DFT results

crystal, symmetry, system, theory, electron work function [eV]
SnZnIrSr, R3m, "(11-20)-oriented surface, 8.8 Å film", PBEsol, 3.81
Cu2PSe4, I-42m, "(101) surface, 14.5 Å film", optB86b-vdW, 5.46
B2 TlLi, -, "(110)-oriented surface, 7.2 Å film", HISS, 3.84
Al3IrNb2, P6_3/mmc, "(10-10)-oriented surface, 13.4 Å film", HSE06, 3.92
Cu2AgCo, R3m, "(11-20)-oriented surface, 7.8 Å film", r2SCAN, 4.22
Sn4AgPd, P4/mmm, "(101)-oriented surface, 11.4 Å film", rev-vdW-DF2, 4.28
FePd8, I4/mmm, "(100) surface, 8.2 Å film", r²SCAN+rVV10, 4.66
Ir4BaSi4, I4/m, "(001)-oriented surface, 6.1 Å film", LDA, 4.36
AgAuSc, I4mm, "(110)-oriented surface, 7.4 Å film", HSE06, 4.08
RhIr2Cr, I4/mmm, "(100)-oriented surface, 5.7 Å film", PBEsol, 5.09
NbPdSi, P-62m, "(10-10) surface, 14.8 Å film", LDA, 4.75
Pd4PtMg, Cmmm, "(010)-oriented surface, 5.8 Å film", SOGGA, 5.09